crystal, symmetry, system, method, result
O1 P3 Zr4, Cmmm, [001]–[010] shear strain: +2.4%, r2SCAN, average distance from each atom to its closest neighbor 2.501 Å; shortest O nearest-neighbour distance 2.409 Å; longest O bond length in the first coordination shell 2.510 Å
Co2 Mo1 Ru1, I4/mmm, lattice fixed to that of TaRuCo2, PBEsol, average distance from each atom to its closest neighbor 2.607 Å; mean distance between the molybdenum site and the 12 closest atoms 2.608 Å
ordered Sr0.5Ca1.5RuGa, Cm, [010]–[100] shear strain: +1.12%, r2SCAN, average distance from each atom to its closest neighbor 2.776 Å; shortest Ru nearest-neighbour distance 2.439 Å; longest Ru bond length in the first coordination shell 2.449 Å
Al1 F6 Pd1, C2/m, lattice fixed to that of PdInF6, r2SCAN+rVV10, average distance from each atom to its closest neighbor 1.892 Å; mean distance between the aluminum site and the 6 closest atoms 1.890 Å
Pt1 S8 Sn2 V1, P2/m, "-3.6% [100] uniaxial strain, lateral dimensions fixed", rev-vdW-DF2, average distance from each atom to its closest neighbor 2.462 Å; shortest Sn nearest-neighbour distance 2.525 Å; longest Sn bond length in the first coordination shell 2.558 Å
Cu1 O2 Rb5 Te1, P4/mmm, lattice fixed to that of Cs5CuO2Te, r2SCAN, average distance from each atom to its closest neighbor 2.715 Å; mean distance between the rubidium site and the 2 closest atoms 3.007 Å
MnNbS4, P2/m, on the lattice of NbWS4, r2SCAN+D3(BJ), average distance from each atom to its closest neighbor 2.363 Å; mean distance between the manganese site and the 6 closest atoms 2.350 Å
Al1 C4 Ta3, C2/m, lattice fixed to that of ZrTa3C4, r2SCAN, average distance from each atom to its closest neighbor 2.227 Å; mean distance between the aluminum site and the 6 closest atoms 2.241 Å
TiVGe, P-62m, on the lattice of TiCoGe, PBEsol, average distance from each atom to its closest neighbor 2.428 Å; mean distance between the vanadium site and the 12 closest atoms 2.639 Å
Mo1 Se1 Te3 Zr1, P3m1, [11-20]–[0001] shear strain: +2.25%, r2SCAN+rVV10, average distance from each atom to its closest neighbor 2.742 Å; shortest Se nearest-neighbour distance 2.657 Å; longest Se bond length in the first coordination shell 2.672 Å
MnPd4Ag, P-1, on the lattice of MnPd4Cu, PBEsol, average distance from each atom to its closest neighbor 2.652 Å; mean distance between the silver site and the 12 closest atoms 2.709 Å
Mg1 Na4 Se6 Si2, C2, "-3% [100] uniaxial strain, lateral dimensions fixed", HSE06, average distance from each atom to its closest neighbor 2.509 Å; shortest Si nearest-neighbour distance 2.261 Å; longest Si bond length in the first coordination shell 2.297 Å
ordered BaMg2Zn0.5Cd0.5Ni, P4mm, lattice fixed to that of Ba2Mg4Au2ZnCd, r2SCAN, average distance from each atom to its closest neighbor 2.868 Å; mean distance between the nickel site and the 5 closest atoms 2.754 Å
Sr4CrFeO6, C2/m, "+1.6% uniaxial strain along [001], other dimensions held", r2SCAN, average distance from each atom to its closest neighbor 2.170 Å; shortest Sr nearest-neighbour distance 2.512 Å; longest Sr bond length in the first coordination shell 2.680 Å
Al1 Fe1 Rh2, P4/mmm, lattice fixed to that of FeRh2In, PBEsol, average distance from each atom to its closest neighbor 2.666 Å; mean distance between the aluminum site and the 14 closest atoms 2.842 Å
1T-titanium disulphide, -, [1-100]–[11-20] shear strain: +3%, r2SCAN+D3(BJ), average distance from each atom to its closest neighbor 2.402 Å; shortest S nearest-neighbour distance 2.402 Å; longest S bond length in the first coordination shell 2.430 Å